First-principles data

Calculations on a perfect crystal of fcc Cu (pulled normal to (320) at 0 K with the lateral lattice held and no shear, in its smallest cell, which allows no slip, tension positive) with DFT-r2SCAN yield a σn at ε = 36% of 22.1 GPa, a σn at ε = 36.75% of 22.1 GPa, a σn at ε = 37.5% of 22.1 GPa, a σn at ε = 39% of 22.0 GPa, a σn at ε = 42% of 21.9 GPa and a σn at ε = 45% of 21.8 GPa.